Simulation summary

1. gaseous ZnEt2(NMe3), name: diethyl(trimethylamine)zinc: G0W0@ωB97X-D3(BJ)//ωB97X-D3(BJ) BE of occupied level 1 (levels counted from the highest, degeneracies grouped) 8.0 eV
2. gaseous SiHFCl2, name: dichlorofluorosilane: G0W0@ωB97X-D3(BJ)//ωB97X-D3(BJ) BE of occupied level 1 (levels counted from the highest, degeneracies grouped) 12.6 eV, BE of occupied level 2 (levels counted from the highest, degeneracies grouped) 12.8 eV, BE of occupied level 3 (levels counted from the highest, degeneracies grouped) 13.3 eV, BE of occupied level 4 (levels counted from the highest, degeneracies grouped) 14.5 eV, BE of occupied level 5 (levels counted from the highest, degeneracies grouped) 16.9 eV, BE of occupied level 6 (levels counted from the highest, degeneracies grouped) 16.9 eV
3. gaseous BCl3(OMe2), name: trichloro(dimethyl ether)boron: G0W0@ωB97X-D3(BJ)//ωB97X-D3(BJ) BE of occupied level 1 (levels counted from the highest, degeneracies grouped) 10.6 eV, BE of occupied level 2 (levels counted from the highest, degeneracies grouped) 11.0 eV, BE of occupied level 3 (levels counted from the highest, degeneracies grouped) 11.7 eV, BE of occupied level 4 (levels counted from the highest, degeneracies grouped) 11.9 eV, BE of occupied level 5 (levels counted from the highest, degeneracies grouped) 12.8 eV, BE of occupied level 6 (levels counted from the highest, degeneracies grouped) 14.0 eV
4. gaseous TaCl2Br3, name: tribromodichlorotantalum: G0W0@ωB97X-D3(BJ)//ωB97X-D3(BJ) (remark: not checked against measurements) BE of occupied level 1 (levels counted from the highest, degeneracies grouped) 10.4 eV, BE of occupied level 2 (levels counted from the highest, degeneracies grouped) 11.1 eV, BE of occupied level 3 (levels counted from the highest, degeneracies grouped) 11.4 eV, BE of occupied level 4 (levels counted from the highest, degeneracies grouped) 11.5 eV, BE of occupied level 5 (levels counted from the highest, degeneracies grouped) 12.3 eV, BE of occupied level 6 (levels counted from the highest, degeneracies grouped) 12.7 eV
5. gaseous InMe2(nPr), name: dimethyl(propyl)indium: G0W0@ωB97X-D3(BJ)//ωB97X-D3(BJ) BE of occupied level 1 (levels counted from the highest, degeneracies grouped) 8.8 eV
6. gaseous SnMe(NH2), name: amido(methyl)tin: G0W0@ωB97X-D3(BJ)//ωB97X-D3(BJ) BE of occupied level 1 (levels counted from the highest, degeneracies grouped) 8.4 eV
7. gaseous Mo(NH3), name: amminemolybdenum: G0W0@ωB97X-D3(BJ)//ωB97X-D3(BJ) (remark: not checked against measurements; a ground state's spin is unsure) BE of occupied level 1 (levels counted from the highest, degeneracies grouped) 5.5 eV, BE of occupied level 2 (levels counted from the highest, degeneracies grouped) 7.0 eV, BE of occupied level 3 (levels counted from the highest, degeneracies grouped) 7.2 eV, BE of occupied level 4 (levels counted from the highest, degeneracies grouped) 7.4 eV, BE of occupied level 5 (levels counted from the highest, degeneracies grouped) 12.5 eV, BE of occupied level 6 (levels counted from the highest, degeneracies grouped) 12.9 eV
8. gaseous SeH(iPr), name: hydrido(isopropyl)selenium: G0W0@ωB97X-D3(BJ)//ωB97X-D3(BJ) BE of occupied level 1 (levels counted from the highest, degeneracies grouped) 8.7 eV, BE of occupied level 2 (levels counted from the highest, degeneracies grouped) 10.9 eV, BE of occupied level 3 (levels counted from the highest, degeneracies grouped) 12.4 eV, BE of occupied level 4 (levels counted from the highest, degeneracies grouped) 12.8 eV, BE of occupied level 5 (levels counted from the highest, degeneracies grouped) 13.0 eV, BE of occupied level 6 (levels counted from the highest, degeneracies grouped) 14.1 eV
9. gaseous 1,4-C6H4F2, name: 1,4-difluorobenzene: G0W0@ωB97X-D3(BJ)//ωB97X-D3(BJ) BE of occupied level 1 (levels counted from the highest, degeneracies grouped) 9.3 eV, BE of occupied level 2 (levels counted from the highest, degeneracies grouped) 10.1 eV, BE of occupied level 3 (levels counted from the highest, degeneracies grouped) 12.9 eV, BE of occupied level 4 (levels counted from the highest, degeneracies grouped) 14.0 eV, BE of occupied level 5 (levels counted from the highest, degeneracies grouped) 14.8 eV, BE of occupied level 6 (levels counted from the highest, degeneracies grouped) 15.5 eV
10. gaseous SiH2(SiMe3), name: dihydrido(trimethylsilyl)silicon: G0W0@ωB97X-D3(BJ)//ωB97X-D3(BJ) (remark: not checked against measurements) BE of occupied level 1 (levels counted from the highest, degeneracies grouped) 7.9 eV, BE of occupied level 2 (levels counted from the highest, degeneracies grouped) 10.0 eV, BE of occupied level 3 (levels counted from the highest, degeneracies grouped) 10.3 eV, BE of occupied level 4 (levels counted from the highest, degeneracies grouped) 11.1 eV, BE of occupied level 5 (levels counted from the highest, degeneracies grouped) 12.3 eV, BE of occupied level 6 (levels counted from the highest, degeneracies grouped) 13.8 eV
11. gaseous W(C6H6)(CO)2, name: (benzene)dicarbonyltungsten: G0W0@ωB97X-D3(BJ)//ωB97X-D3(BJ) (remark: not checked against measurements) BE of occupied level 1 (levels counted from the highest, degeneracies grouped) 6.8 eV, BE of occupied level 2 (levels counted from the highest, degeneracies grouped) 7.1 eV, BE of occupied level 3 (levels counted from the highest, degeneracies grouped) 10.9 eV, BE of occupied level 4 (levels counted from the highest, degeneracies grouped) 12.9 eV, BE of occupied level 5 (levels counted from the highest, degeneracies grouped) 13.7 eV, BE of occupied level 6 (levels counted from the highest, degeneracies grouped) 14.4 eV
12. gaseous SnH2(PH3), name: dihydrido(phosphine)tin: G0W0@ωB97X-D3(BJ)//ωB97X-D3(BJ) BE of occupied level 1 (levels counted from the highest, degeneracies grouped) 8.0 eV